First-principles data

ordered Cs₀.₅Rb₀.₅Te₀.₅Se₀.₅ (P3m1) by vdW-DF-cx (remark: doubtful) => hole mass (harmonic mean over directions) 1.491 m_e
C₃H₃IN₂O₃ (P2₁/m) by LDA (remark: doubtful) => hole mass (harmonic mean over directions) 2.173 m_e